First-principles data

At the r2SCAN level, AgAlTe2 (P3m1) (remark: doubtful: the gap is so narrow that the bands may be inverted) shows a CBM effective mass of 0.22 mₑ.

According to PET-OMAD-S (machine-learned potential), CsLiTe (P4/nmm) has a C44 of 4.30 GPa, a ν_VRH of 0.288, an aggregate compressional wave velocity VP of 2.461 km s⁻¹, a transverse sound velocity vt of the polycrystalline aggregate of 1.343 km s⁻¹ and a Debye temperature from elastic constants of 137.9 K.

According to PET-OMat-S (machine-learned potential), Sr4MgTe5 (I4/mmm) has a lowest zone-center optical phonon frequency (negative if imaginary) of -108.8 cm⁻¹.

At the PET-OMAD-S (machine-learned potential) level, defect zinc-blende Si3P4 shows a volume per atom of 18.2 Å3/atom.

According to r2SCAN, ZrCoNi4 (F-43m) (at 2.5 GPa) has a lowest zone-center optical phonon frequency (negative if imaginary) of 119.7 cm⁻¹.

According to OFR2, W2IrRh (Cmmm) has a density of electronic states g(E) within roughly 0.2 eV on either side of the Fermi level of 0.479 states/eV per atom and an average vF of 6.749 10⁵ m/s.

According to r2SCAN, Zr2VZn (P4/mmm) (on the lattice of Ti2VZn) has a density of electronic states g(E) within roughly 0.2 eV on either side of the Fermi level of 1.004 states/eV per atom, an average vF of 3.429 10⁵ m/s, an isotropically averaged Drude plasma energy of 5.358 eV, a bare in-plane plasma frequency ωp,ab of 5.731 eV, a Drude plasma frequency for light polarized along c of 4.520 eV and an orientationally averaged ρλ figure of merit of 7.551 10⁻¹⁶ Ω m².

According to HSE06, PdSnSe2 (R-3m) has a volume per atom of 21.0 Å3/atom.

At the optB88-vdW level, YZrPb (P4/nmm) shows a volume per atom of 27.0 Å3/atom.

At the HSE06 level, CuAu-ordered copper aluminum diselenide (remark: doubtful: it includes the strain energy of another functional's geometry) shows an E_form of -0.80 eV per atom.

According to PBEsol, LiLuTe2 (P3m1) has a C13 of 18.04 GPa, a C33 of 50.61 GPa, a C44 of 1.84 GPa and a ν_VRH of 0.376.

At the LDA level, PtBiTe (Pmn21) shows a computed E_gap of 0.00 eV. Experimentally, PtBiTe (pyrite type) has a band gap of 0 eV (a metal, no gap).